Calculations on Ti(N(CH3)2)2Cl2 adsorbed on Al-terminated Al3Ti(110) precovered with 7.1 CH3 per nm² (1.4 nm² cell) with rev-vdW-DF2 (remark: an adsorbed state may be short-lived; the layer has a lower arrangement that the search missed; the layer is metastable) yield a longest titanium-nitrogen bond length in the adsorbate of 1.88 Å, a longest carbon-nitrogen bond length in the adsorbate of 1.46 Å and a Ti-Cl bond length of the adsorbed species of 2.25 Å.